BaSrHfS4 (Cmcm) was studied in DFT (r2SCAN), where its formation energy equals -2.19 eV/atom. Na2CdSiS4 (I-42m) was studied in DFT (PBEsol), where its static relative permittivity equals 7.1. CsPbInBr5Cl (P1) (P = 1.5 GPa) was studied in DFT (r2SCAN), where its volume per atom equals 31.9 Å3/atom. In2BP2As (I-4m2) was studied in DFT (r2SCAN), where its calculated density equals 4.930 g/cc, its avg. NN distance rNN equals 2.347 Å, its cell length a equals 3.814 Å, its length of lattice vector c equals 17.47 Å and its avg. NN distance at the In site (4 neighbors) equals 2.535 Å. Within MACE-MPA-0 (machine-learned potential), Ni4CuIn (F-43m) is found to have a bulk modulus of 149 GPa. Within PET-OMat-S (machine-learned potential), Ni2CuPb (Fm-3m) is found to have an elastic stiffness coefficient c11 of 117.5 GPa, an elastic stiffness coefficient c12 of 129.8 GPa and an elastic stiffness coefficient c44 of 50.08 GPa. B4As3P (P-43m) was studied in DFT (LDA), where its volume per atom equals 12.8 Å3/atom. W3Pd2 (I4/mmm) was studied in DFT (r2SCAN), where its volume per atom equals 15.3 Å3/atom. wurtzite aluminium nitride ([1-100]–[11-20] shear strain: +4.5%) was studied in HSEsol, where its me* equals 0.30 m₀. Within DFT (LDA), C4H8N2O2Se (P-1) (-3% strain applied along the [010] axis) (remark: doubtful) is found to have a me* of 3.48 m₀. Within DFT (PBEsol), MgNi2O3 (Cmmm) (in the unit cell of MgCu2O3) is found to have a near-Fermi-level density of states (DOS, window half-width ≈ 0.2 eV) of 0.829 states/eV per atom, a spin polarisation of the electronic states near the Fermi level of -50.86 % and a maximum atom-resolved spin moment of 0.420 μ_B. Within hybrid DFT (HSE06), Mn2Co3GaS8 (R-3m) (remark: not the ground state) is found to have a formation energy of -0.75 eV/atom.